DFT results

formula; space group; case; theory; remark; result
a-InGaZnO (In:Ga:Zn = 1:3:2); -; "O atom (of a hydroxyl; neighbours Zn at 1.99 Å (which has 4 O), Ga at 2.10 Å (5 O); H at 0.981 Å; 0.98 Å from the defect) at interstitial H (charge -1; as a hydroxyl; nearest metals Zn at 2.3 Å, Ga at 2.4 Å, Ga at 2.4 Å, In at 2.8 Å and In at 3.2 Å)"; HSE06 on r2SCAN geometries; "such values missed their lab check; a learned potential made the glass; metals trap two of the electrons, and in HSE06 such forms are almost never as stable as charge +1; includes a lasting rearrangement of the glass"; "¹⁷O NMR quadrupolar coupling parameter C_Q -5.17 MHz; electric field gradient asymmetry parameter 0.76"
PtSi (platinum silicide); Pnma; unsupported nanowire of diameter 0.64 nm with its axis along [100], made, modeled as a periodic Pt6Si6 cell of 12 atoms; RPBE on rescaled r2SCAN geometries; partly reconstructed from the ideal cut; N(E_F) (with broadening, E_F within the gap) 0.0083 states/(eV atom)
anatase-type TiO2 with a clean exposed (101) plane; -; ordered monolayer of the thiol C11H24S (R-SH → RS* + H*, R = undecyl, H* on a surface anion), coverage 5.17 molecules nm⁻², 2 per surface cell; rev-vdW-DF2; "not checked against measurements; protons moved, so the layer isn't quite the equation's product"; "monolayer formation energy per molecule from the uncoated substrate and the vapor (negative values favorable) -1.59 eV; reaction energy per unit area relative to the uncoated surface and gas-phase molecules (negative = favorable) -8.2 eV/nm²"
4H-SiC(11-20) that is otherwise covered with H; -; "reaction SiH2(g) → SiH2* (addition to dangling bonds; the Si atom bridges the two sites) at two bonded surface atoms (bare Si and bare C), slab model with a 1.07 nm² lateral cell"; RPBE//r2SCAN+rVV10; "not checked against measurements; a structure isn't fully relaxed"; reaction energy relative to the separated reactants -2.68 eV
bixbyite In2O3; -; Ru at the In position, minimum-energy configuration at every charge state; r²SCAN; "the supercell may bias an open shell's anisotropy; not checked against measurements"; "minimum principal component of the elastic dipole tensor, charge state +2, Fermi level at the valence band maximum (positive for expansion) -5.4 eV; second-largest principal value of the elastic dipole tensor P_ij at q = +2 with the Fermi level at the valence band edge (positive sign for expansion) -5.4 eV; largest principal value of the elastic dipole tensor in charge state +2 with the Fermi level at the VBM (positive for lattice expansion) -1.5 eV"
the gas-phase addition MoOCl4 + H2 → MoH(OH)Cl4; -; -; transition-state theory with Eckart tunneling on ωB97M-V//ωB97X-D3(BJ); "not checked against measurements; may be far slower at low pressure"; "log10 of the ratio of reaction rate to collision rate at 100 °C in the high-pressure limit -31.9; log10 of the ratio of reaction rate to collision rate at 200 °C in the high-pressure limit -26.4; log10 of the ratio of reaction rate to collision rate at 300 °C in the high-pressure limit -22.5; log10 of the ratio of reaction rate to collision rate at 400 °C in the high-pressure limit -19.7"
the aqueous oxidation of the Si-H bond of SiF3-H by HO2⁻; -; 3 further explicit waters, etchant at 1 mol/L, multistep oxidation; LC-ωPBE-D3(BJ)/SMD//B3LYP-D4; this method missed its lab check; "overall free-energy barrier ΔG‡ (25 °C, largest climb from the reactants or any earlier minimum, even an off-pathway one) 107.2 kJ mol⁻¹; common logarithm of the transition-state theory (TST) rate per bond per second in 1 molar etchant at 25 °C -6.0"
(0001) surface of β-Si3N4 bearing 6.0 NH2 and 6.0 NH per square nanometer; -; "band of the bend of CH bonded to two C and Hf (mixed with the C-C stretch of CH bonded to two C and Hf; the 3rd highest in wavenumber of 5 such; 6 modes per cell) at the reacting site after the step N-H* + Hf(MeCp)2Me(OMe) → N-Hf(MeCp)2(OMe)* + CH4, computational cell 1.5 nm² in area"; GGA-PBEsol; "not checked against measurements; the product may have lower forms; rough, from few k-points"; I_IR per cell (in-plane, x + y) 150 km/mol